Simulation summary

[PBEsol] PtPd6Hg (P4/mmm): near-Fermi-level density of states (DOS, window half-width ≈ 0.2 eV) = 1.625 states/eV per atom
[HSE06] InAl4N2P3 (R3m), +1% biaxial strain in the (0001) plane: lattice parameter a = 3.678 Å, lattice parameter c = 44.59 Å, density ρ = 3.278 g/cm3, mean NN distance = 2.114 Å, minimum first-shell coordination distance d_min of P = 2.301 Å, d_max from P to its first coordination shell = 2.533 Å